According to r2SCAN+SOC, CsNH2SO3 [P21/c] has a valence-band spin splitting of 0.00 meV, a valence-band linear Rashba/Dresselhaus spin-splitting coefficient of 0.00 eV Å, a conduction-band spin splitting Δ_c of 0.00 meV and a conduction band spin splitting parameter α_c of 0.00 eV Å. At the hybrid DFT (HSE06) level, KAgAuBr6 [P1] shows a computed direct gap E_g^dir of 1.48 eV and a computed band gap with SOC of 1.03 eV. According to r2SCAN+U shifted to the HSE06 gap, La4MgMo2O12 [P-1] has a n(589 nm) at 28° from the a axis of 2.26, a refractive index n for 589 nm light polarised at 46° to the c axis of 2.32 and a refractive index n for 589 nm light polarised at 45° to the c axis of 2.35. According to r2SCAN+rVV10, La3ZnO [Cmcm] has an abs(C_Q) for O of 0.163 MHz and a max. NQR freq. (O) of 0.049 MHz.